Simulation summary

When a C atom (in C9H17N2O3Zr; bonded to 2 H, N and O) of the adsorbed product of the step O-Zr(C5H5)(NMe2)2* + O3 → O-Zr(C5H5)(NMe2)(NMeCH2-OOOH)* (earlier: ZrCp(NMe2)3 binds at O-H and loses NMe2 as HNMe2) on α-cristobalite SiO2(101) with 4.9 Q³ silanols/nm² (adsorbate coverage of 0.61 per nm²) is calculated with HSE06 ΔSCF on r2SCAN+rVV10 geometries (remark: its lab check passed, but had no case like this; the product may have lower forms), the EB(C 1s) (adsorbate-free surface E_vac = 0, calibrated to one experimental line) is 292.77 eV.
When a C atom (in C14H16Ru; bonded to 2 C and Ru, and to 2 Ru of the surface) of reacted Ru(EtCp)2 (split into C14H16Ru (on Ru) and 2 × H (on Ru)) on adsorbate-free Ru(0001) (adsorbate coverage of 0.99 per nm²) is calculated with r2SCAN ΔSCF on r2SCAN+rVV10 geometries (remark: its lab check passed, but had no case like this; other products may be lower), the C 1s core-electron binding energy (CEBE) from EF on a scale anchored to one measured line is 284.26 eV.
When a C atom (bonded to 2 H, C and Zn; one of 2 alike) of intact adsorbed ZnEt2 on hydroxylated alpha-phase Al2O3 (0001) with 15.3 × 10¹⁴ bridging OH groups per cm² (adsorbate coverage of 0.73 per nm²) is calculated with r2SCAN ΔSCF on r2SCAN+rVV10 geometries (remark: its lab check passed, but had no case like this), the EB(C 1s) (adsorbate-free surface E_vac = 0, calibrated to one experimental line) is 287.88 eV.
When a C atom (bonded to 2 H, O and C; one of 4 alike) of intact adsorbed Si(OEt)4 on amorphous HfO2 with a surface OH density of 6.7 nm⁻² (adsorbate coverage of 0.84 per nm²) is calculated with PBEsol ΔSCF on r2SCAN+rVV10 geometries (remark: its lab check passed, but had no case like this; one small patch, and a learned potential made the glass; a bond of the surface opens), the EB(C 1s) (adsorbate-free surface E_vac = 0, calibrated to one experimental line) is 291.04 eV.